DFT results

zero-bias MIM junction of FE Hf0.5Zr0.5O2(001) (Pca2_1) with Mo(110) on both sides, 8 cation planes, ordered alloy film, bcc Mo strained in-plane to the film, monodomain with abrupt interfaces, P from cubic fluorite, top electrode's first atomic layer swapped entirely for Ru, up-polarized (toward the top interface) / LDA on r2SCAN+rVV10 geometries (remark: not checked against measurements; an electrode reconstructed) / out-of-plane electric field in the film (negative when opposite to the polarization): 4.7 MV/cm
Mn diffusion along the Σ13 (510)[001] symmetric tilt grain boundary in fcc Cu / RPBE (remark: the same calculation in r2SCAN missed its lab check) / segregation energy relative to the most stable site in bulk Cu (negative = favourable): -0.39 eV
Ru(dmbd)(CO)3 adsorbed on Al-terminated RuAl(100) precovered with 1.2 dmbd per nm², 1.61 nm² cell, dmbd: 2,3-dimethylbutadiene / r2SCAN+rVV10//rev-vdW-DF2 (remark: the same calculation in rev-vdW-DF2 missed its lab check on clean surfaces) / adsorption energy (negative values indicate binding): -1.32 eV
Au at an Cu site in a-Cu50Zr50, avg. over sites / RPBE on r2SCAN geometries (remark: the same calculation in r2SCAN missed its lab check; a learned potential made the glass; some hops end in hardly any well; sites were chosen for an easy hop of the host's atom) / ΔE_a vs Cu self-diffusion, vacancy hop (barrier difference − binding): -0.17 eV
cation-codoped polar orthorhombic HfO2 containing Y (6.25% of cation sites) and Ta (6.25% of cation sites), -2% biaxial strain relative to the polar phase's (001) plane, lowest-energy orientation for this phase, one Hf28Y2Ta2O64 SQS cell / DFT (r2SCAN) (remark: not checked against measurements) / energy above the polar Pca2_1 film: -22.2 meV per formula unit
amorphous Ga-Zn mixed oxide with a molar Ga-to-Zn ratio of 1:2, O atom (bonded to 2 Ga and 1 Zn; to 2 Ga and 2 Zn without the defect; 3.08 Å from the defect) at an O vacancy (charge +2; the missing O was bonded to 1 Ga and 2 Zn; nearest metals Ga at 1.9 Å, Zn at 2.6 Å, Zn at 3.0 Å, Ga at 3.0 Å and Zn at 3.6 Å) / DFT (r2SCAN) (remark: such values missed their lab check; a learned potential made the glass) / ¹⁷O QCC (C_Q): 5.49 MHz / asymmetry parameter η of the electric field gradient tensor: 0.54
β-Ga2O3 (space group C2/m) doped with 1.6×10²¹ cm⁻³ Te (4.17% substitution on the Ga sublattice), ordered neutral dopants, site CN = 6 (O neighbors), undoped-host lattice (r2SCAN), site sym. m, w/o SOC / LAK on r2SCAN geometries (remark: not checked against measurements; another form is close in energy, and other methods may prefer it) / mean energy of the majority-spin Te p level in the conduction band (above the valence band edge): 5.81 eV / bottom of the majority-spin Te p level in the conduction band (above the valence band edge): 5.40 eV / top of the majority-spin Te p level in the conduction band (above the valence band edge): 6.51 eV / filling of the majority-spin Te p level in the conduction band: 0.0 % / share on Te of the majority-spin Te p level in the conduction band: 36 %
the (31-41) twin boundary in hcp Hf / DFT (PBEsol) (remark: the same calculation in r2SCAN missed its lab check) / grain boundary energy: 0.760 J/m2
monoclinic ZrO2 [P2_1/c], Y_{Zr}–V_{O} pair, charge 0, spin 1/2, on the O site with 3 Zr at a mean 2.09 Å, about C1 symmetry, nucleus: Zr with 6 O at 2.05 to 2.27 Å, 3.49 Å from the atom with the most spin / DD-PBE0 on HSE06 geometries (remark: hardly checked against measurements for such a metal; the orbital term is left out, and may be large; the isotropic part lacks core polarization) / ⁹¹Zr anisotropic hyperfine coupling constant b (A∥ = a + 2b): -11.6 MHz
bare monoclinic HfO2 (-111) slab, band of the rock of CH3 bonded to N (the 2nd highest in wavenumber of 3 such; one mode per cell) at the reacting site after the step SiMe2(NMe2)2 → SiMe2(NMe2)* + NMe2*, cell area 1.3 nm² / DFT (PBEsol) (remark: not checked against measurements; the product may have lower forms; rough, from few k-points) / total in-plane IR intensity per cell (both components added): 10 km/mol
interstitial N atom in a stack of amorphous HfO2 and amorphous SiO2 contacted on both sides by TiN(001) electrodes, with 1.7 additional O atoms per square nanometre, in the electrode's outer plane at interface 2 (with the amorphous SiO2), 8.6×10¹³ per cm² / LAK (remark: one site in one model) / net Bader charge of the N atom: -1.23 e
HfZrO4 [Cmmm], Ag on Zr's site / DD-RSH-CAM / distance between Ag and its nearest neighbor O in the -3 charge state: 2.28 Å / Ag off-site displacement, q = -3: 0.01 Å
zinc-blende ZnSe [F-43m], Ge on Zn's site, net spin 1 μB at charge +1 and 0 μB at charge 0 / DFT (r2SCAN) / generalized coordinate change ΔQ, charge states +1/0: 2.80 amu^½ Å / maximum atomic displacement between charge states +1 and 0: 0.13 Å
a Ga vacancy near the interface of pseudomorphic Al0.25Ga0.75N on GaN(0001), 3.5 Å into the Al0.25Ga0.75N from interface 2, the N face, (000-1), of GaN against Al0.25Ga0.75N, at a site bonded to 4 N, Fermi level at the VBM of GaN, against α-Ga / hybrid DFT (HSE06) (remark: one site in one model; a broken-symmetry spin state; a hybrid's energy for a metal is a doubtful reference; not checked against measurements) / E_f (q = +1): 7.23 eV
CH2CHC adsorbed on θ-CuAl2(101) (Al/Cu-terminated) / rev-vdW-DF2 / minimum adsorbate–surface C–Al distance: 1.99 Å / minimum adsorbate–surface C–Cu distance: 2.07 Å / d_max(C-C) within the adsorbate: 1.49 Å / internal C-H bond length of the adsorbate: 1.10 Å
α-cristobalite SiO2(101) surface with 4.9 single silanol groups per nm², band of the Si-O stretch of OH bonded to Si (the higher in wavenumber of 2 such; one mode per cell) at the reacting site after the step O-SiMe3* + SiH(NMe2)3 → O-SiH(NMe2)2* + SiMe3(NMe2) (earlier: SiMe3(NMe2) binds at O-H and loses NMe2 as HNMe2), cell area 1.6 nm² / rev-vdW-DF2 (remark: not checked against measurements; the product may have lower forms) / integrated IR absorption intensity per cell, polarised along the surface normal: 100 km/mol
zinc-blende GaAs [F-43m], As on Ga's site next to B on Ga's site, charge +2, Cs symmetry, local vibrational mode: the highest of 3 / DFT (r2SCAN) / ν_harm: 517 cm-1 / harmonic vibrational frequency (64-site supercell, single k-point): 529 cm-1 / harmonic wavenumber ν̃ after ¹¹B → ¹⁰B isotope substitution of the defect boron atom: 541 cm-1
amorphous In-Ga-Zn oxide (In:Ga:Zn = 1:1:2), Ga atom (bonded to 4 O; 3.80 Å from the defect) at an O vacancy (charge 0; the missing O was bonded to 2 Ga and 1 Zn; nearest metals Ga at 1.5 Å, Ga at 1.7 Å, Zn at 2.0 Å, Zn at 3.5 Å and Ga at 3.6 Å) / DFT (r2SCAN) (remark: such values missed their lab check; a learned potential made the glass) / C_Q (e²qQ/h) of ⁷¹Ga: -9.6 MHz / asymmetry parameter η of the electric field gradient tensor: 0.41
Sn-alloyed polar Pca2₁ ZrO2 with Sn on 6.25% of cation sites, -2% biaxial strain relative to the polar phase's (111) plane, lowest-energy orientation for this phase, one Zr30Sn2O64 SQS cell / HSE06 on r2SCAN+rVV10 geometries (remark: not checked against measurements) / energy above the polar Pca2_1 film: -0.4 meV per formula unit
gas-phase abstraction Ru(MeCp)2 + NH2 → Ru(cyclo[C(CH2)CHCHCHCH])(MeCp) + NH3 / ωB97M-V//ωB97X-D3(BJ) (remark: this method missed its lab check on transition metals' reaction enthalpies) / 298 K reaction enthalpy: -56.9 kJ/mol / Gibbs free energy of reaction at 100 °C and 1 bar: -59.2 kJ/mol / Gibbs free energy of reaction at 200 °C and 1 bar: -59.9 kJ/mol / Gibbs free energy of reaction at 300 °C and 1 bar: -60.6 kJ/mol / Gibbs free energy of reaction at 400 °C and 1 bar: -61.4 kJ/mol
perovskite-phase BaZrO3 with 1 barium substituted for zirconium and 1 oxygen vacancy for every 8 formula units, stress-free P1 cell, most stable ordering found, pseudocubic frame with a ≤ b ≤ c / DFT (PBEsol) (remark: the same calculation in r2SCAN+rVV10 missed its lab check; the cell is polar, so this may be a frozen ferroelectric's response) / wavenumber of the soft transverse optical phonon polarised along a: 222 cm-1 / ω_soft (E ∥ b): 169 cm-1 / soft phonon frequency for polarization along c: 49 cm-1 / ratio of the soft-mode dielectric strength to the ionic permittivity along a: 0.11 / fractional soft-mode contribution to ε_ion along b: 0.13 / soft-mode fraction of the ionic dielectric constant along c: 0.10
the reaction HCOOH* → COOH* + H* on Ir(111) precovered with 1.9 (Cp) per nm², 1.61 nm² cell / rev-vdW-DF2 (remark: the layer has a lower arrangement that the search missed) / C-H bond length in the transition state (breaking bond): 1.27 Å / magnitude of the imaginary vibrational wavenumber at the saddle point, slab kept rigid: 199 cm-1 / q_Bader(ads) at the TS: -0.10 e / change in forward activation energy on including zero-point energy: -0.08 eV
NiO(100) at zero adsorbate coverage, etch step NF3(g) → F (on 1 Ni) + NF2 (on 1 Ni) (NF3 breaking its N-F bond), 1.38 nm² surface cell / r2SCAN+rVV10 (remark: no Hubbard U) / transition-state Bader charge of the reacting Ni atom: 1.30 e / transition-state Bader charge of the reacting O atom: -1.23 e / transition-state Bader charge of the reacting N atom: 0.70 e / transition-state Bader charge of the reacting F atom: -0.41 e
zinc-blende InP [F-43m], N on P's site next to a vacancy of In, charge -2, spin 1/2, about Cs symmetry, nucleus: P with 4 In at 2.56 to 2.58 Å, 4.06 Å from the atom with the most spin, mean of 2 alike / DD-PBE0 on HSE06 geometries / atomic spin population (Voronoi partitioning): 0.043 electrons
alpha-Al2O3, Hf_{Al}–V_{O} pair, charge -2, spin 1/2, about C1 symmetry, nucleus: O with 4 Al at 1.86 to 2.03 Å, 3.39 Å from the atom with the most spin / hybrid DFT (HSE06) / smallest-magnitude principal value of the ¹⁷O hyperfine tensor: -42.8 MHz / intermediate-magnitude principal value of the ¹⁷O hyperfine tensor: -43.0 MHz / principal component of A(¹⁷O) with the largest absolute value: -57.4 MHz / core-polarization contribution to the ¹⁷O isotropic hyperfine coupling constant: 3.06 MHz
amorphous In-Ga-Zn oxide (In:Ga:Zn = 1:4:1), In atom (bonded to 5 O; to 4 O without the defect; 1.85 Å from the defect) at an O vacancy (charge +2; the missing O was bonded to 1 In and 2 Ga; nearest metals In at 1.8 Å, Ga at 2.2 Å, Ga at 2.5 Å, In at 3.2 Å and Ga at 3.5 Å) / DFT (r2SCAN) (remark: not checked against measurements; a learned potential made the glass; includes a lasting rearrangement of the glass; without the cell's charged background, about 0.2 eV higher per unit of positive charge; with the core hole its sign may differ) / initial-state ΔBE(In 1s) vs. the In mean in the defect-free film: 0.62 eV / initial-state In 1s core-level binding energy shift relative to the same atom in the defect-free structure: 0.42 eV
interstitial Cr atom in amorphous hydrogenated silicon carbonitride, a-SiCN:H, containing 39 at.% H, mean over the most stable site of each cell / DD-PBE0 on r2SCAN geometries (remark: not checked against measurements; the glass is a bond-switching model; inside a band) / transition level ε(3+/2+) measured from the VBM: -0.13 eV
amorphous Ga-Zn mixed oxide with a molar Ga-to-Zn ratio of 2:1, Ga atom (bonded to 4 O at 1.80 to 1.93 Å) (the higher in coupling of 2 such), non-defective cell, melt-quench realization 5 / LAK on r2SCAN geometries (remark: such values missed their lab check; a learned potential made the glass) / C_Q (e²qQ/h) of ⁷¹Ga: -12.2 MHz
wurtzite GaN [P6_3mc], point defect Na_{Ga}, charge -1, Cs but nearly C3v symmetry, local vibrational mode: the 6th highest of 8, in a phonon gap / DFT (r2SCAN) (remark: its lab check passed, but had no case like this; a nearby empty level may soften the modes too much) / ν_harm: 502 cm-1
anatase TiO2, point defect Zn_{Ti}, total magnetic moment 1 μB for q = +1 and 0 μB for q = 0 / DFT (r2SCAN) (remark: the same atoms are lower as another defect; the host also self-traps holes; from an extrapolated curve; such barriers missed their lab check, and real ones can be far lower) / E_b,p (classical, CC diagram, q = 0 before capture): 0.15 eV / hole capture barrier from Marcus theory (initial charge state 0): 0.17 eV
CH3CH2CHCH2 adsorbed on Rh(100) / rev-vdW-DF2 (remark: this method missed its lab check) / adsorption energy (negative values indicate binding): -1.53 eV / energy of formation from CH4(g) and H2(g): 1.94 eV
gas-phase Ti(CH3CH(CH3)O)4 + N2H4 → Ti(CH3CH(CH3)O)3(NH2NH) + CH3CH(CH3)OH / r2SCAN-D4//ωB97X-D3(BJ) (remark: the same calculation in ωB97M-V missed its lab check on activation energies; the saddle lies below the separated products) / ΔH‡(298 K) relative to separated reactants on the singlet surface: 18.4 kJ/mol